Simulation summary

Compound  Symmetry  System  Functional  Remark  Defect formation enthalpy with the Fermi energy at midgap [eV]
CuGa3As2Te2  P-4m2  Cu-site Mg (Mg_Cu), at the defect's most favorable μ limit  r2SCAN+rVV10 with HSE06 band edges  -  0.76
LaCuSe2  P2_1/c  Se-site Br (Br_Se), site 4e, (x, y, z) = (0.41, 0.11, 0.72), μ limit with the lowest defect E_form  r2SCAN with HSE06 band edges  further charges may be stable  0.89
double perovskite Cs2NaErCl6  -  Cl-site O (O_Cl), at the defect's most favorable μ limit  r2SCAN+rVV10 with HSE06 band edges  -  1.30
YSbSe3  P2_1/m  Sb vacancy (V_Sb), at the defect's most favorable μ limit  r2SCAN+rVV10 with HSE06 band edges  -  1.01
InBr3  R-3  interstitial In, in the growth that favours it most  r2SCAN+rVV10 with HSE06 band edges  further charges may be stable  0.39
Ba13Sn8Si6As22  I-42m  Sn-site In (In_Sn), at the defect's most favorable μ limit  r2SCAN+rVV10 with HSE06 band edges  further charges may be stable  0.44
Cu2CdSiTeSe3  Cm  Se on the Te site (Se_Te), at the defect's most favorable μ limit  r2SCAN with HSE06 band edges  Its formation energy is below zero at every Fermi level, so either the crystal takes up this defect in bulk, or a competing phase that would limit it isn't listed  -0.12
Ba2Bi2O7  Imma  O-site F (F_O), lattice site 8h, frac. coords 0 0.09 0.29, host decomposition products as atomic reservoirs  r2SCAN with HSE06 band edges  further charges may be stable  -0.47
Bi3SbO7  P-1  Bi-site Sn (Sn_Bi), 2i site at (0.26, 0.54, 0.37), under the growth conditions most favorable for the defect  r2SCAN with HSE06 band edges  -  1.77
BeZnGe2As4  I-42m  Be-site Al (Al_Be), at the defect's most favorable μ limit  r2SCAN with HSE06 band edges  -  0.17
Sr3GeO5  P4/ncc  Ge self-interstitial (Ge_i), at the defect's most favorable μ limit  r2SCAN with HSE06 band edges  further charges may be stable  3.75
ordered Sr0.8Ca0.2O  I4/m  Ca on the Sr site (Ca_Sr), at the defect's most favorable μ limit  r2SCAN with HSE06 band edges  -  0.15